First-principles data

Within transition-state theory on rev-vdW-DF2//r2SCAN+rVV10, the reaction O-H* + Mo(NtBu)2(NMe2)2 → O-Mo(NtBu)2(NMe2)* + HNMe2 (Mo(NtBu)2(NMe2)2 = bis(tert-butylimido)bis(dimethylamido)molybdenum) on methylated amorphous SiO2 (a model of SiOCH), with 2.8 Si-CH3 and 1.4 OH per nm² (1.45 nm² cell, gas at 10 Pa) (remark: not checked against measurements; one patch of a glass that a learned potential made; the slab may have a lower form) is found to have an Arrhenius-form activation energy for release of the gaseous product from the surface at 250 °C of 0.62 eV and a log10[k_des(product) (s⁻¹)] at 250 °C of 12.3.